We ran r2SCAN+rVV10 on ScNbIr2Bi2 (space group I-42d) and found that its E_form is -0.58 eV atom⁻¹.